First-principles data

rev-vdW-DF2 gives a parallel bilayer of PtSe2 on ZrS2 in AbC AbC stacking (sites lettered from the bottom, anions in capitals, strained to a common lattice) (remark: not checked against measurements; sensitive to the choice of valence shells) an interlayer spacing between the facing atomic planes of 2.879 Å.

rev-vdW-DF2 gives an antiparallel stack of one upper PtS2 layer and one lower GaS layer with the AbbA BaC stacking pattern (atomic planes listed from the bottom, A/B/C for anions, layers strained to share one in-plane unit cell) (remark: not checked against measurements; sensitive to the choice of valence shells) an interlayer spacing between the facing atomic planes of 3.071 Å.

r²SCAN+rVV10 predicts that an antiparallel bilayer of WSi2N4 in AbBcBbA BaAcAaB stacking (sites lettered from the bottom, anions in capitals) has an interlayer spacing between the facing atomic planes of 2.897 Å, an interlayer shear mode of rigid layers of 21.0 cm-1 and an interlayer breathing mode of rigid layers of 30.1 cm-1.

rev-vdW-DF2 predicts that an R-stacked bilayer of trigonal prismatic MoSe2 with the top-layer anions directly above the bottom-layer metal atoms (+4% in-plane biaxial strain, sites labeled bottom to top, uppercase for anions and lowercase for cations) (remark: not checked against measurements; sensitive to the choice of valence shells) has an interlayer spacing between the facing atomic planes of 3.075 Å.

DFT (LDA) gives a parallel bilayer of PtS2 on H-MoTe2 in AbA BcA stacking (sites lettered from the bottom, anions in capitals, strained to a common lattice) (remark: not checked against measurements) an interlayer spacing between the facing atomic planes of 2.840 Å, an electrostatic potential step (vacuum above minus below) of -534.3 mV, an interlayer shear mode of rigid layers of 25.5 cm-1 and an interlayer breathing mode of rigid layers of 31.2 cm-1.

rev-vdW-DF2 predicts that the H-MoSTe/WSe2 van der Waals bilayer (AbA BaB, upper layer ordered S-Mo-Te from the interface) (atomic planes listed from the bottom, A/B/C for anions, layers strained to share one in-plane unit cell) (remark: not checked against measurements; sensitive to the choice of valence shells) has an interlayer spacing between the facing atomic planes of 3.081 Å.

DFT (LDA) predicts that the AbC/AcB structure of antiparallel (AP) bilayer HfS2 (-4% in-plane biaxial strain, sites labeled bottom to top, uppercase for anions and lowercase for cations) (remark: not checked against measurements) has an interlayer spacing between the facing atomic planes of 2.860 Å, an electrostatic potential step (vacuum above minus below) of 122.3 mV, an interlayer shear mode of rigid layers of 13.3 cm-1, an interlayer breathing mode of rigid layers of 34.0 cm-1 and a mean electrostatic potential at the upper layer's atoms minus the lower's of 102.9 mV.

rev-vdW-DF2 gives monolayer WSe2 capped with one WSSe layer (S-W-Se, Se facing up) in AbA BaB stacking order (atomic planes listed from the bottom, A/B/C for anions, layers strained to share one in-plane unit cell) (remark: not checked against measurements; sensitive to the choice of valence shells) an interlayer spacing between the facing atomic planes of 3.107 Å.